HSE06 hybrid DFT run on nitrogen on the oxygen site near the interface of a-Al2O3 on a-InGaZnO4, site with 1 Al, 1 Ga and 1 In neighbors in amorphous InGaZnO4, 0.6 Å away from interface 2 (remark: one site in one model; the glass itself may hold the carrier; not converged with the cell's size; this method missed its lab check; includes rebonding) finished: vertical trap level ET − EV(a-InGaZnO4) for charge 0 → +1 = 0.18 eV, reorganisation energy released in charge state +1 after vertical charge transition from 0 = 1.97 eV, mass-weighted displacement ΔQ between charge states +1 and 0 = 7.4 amu^½ Å
HSE06 hybrid DFT run on interstitial O near the interface of amorphous HfO2 on amorphous InGaZnO4, 3.2 Å into the amorphous HfO2 from interface 2, bonded to 1 Hf + 1 O at charge +2, bonded to 1 Ga + 2 In + 1 Zn at charge -2 (remark: one site in one model; a metastable level; the glass itself may hold the carrier; the defect moves or rebonds away from this site; its depth differs with its charge; this method missed its lab check; includes rebonding) finished: vertical trap level ET − EV(a-InGaZnO4) for charge +1 → 0 = 2.92 eV, reorganisation energy released in charge state 0 after vertical charge transition from +1 = 2.37 eV, mass-weighted displacement ΔQ between charge states +1 and 0 = 18.6 amu^½ Å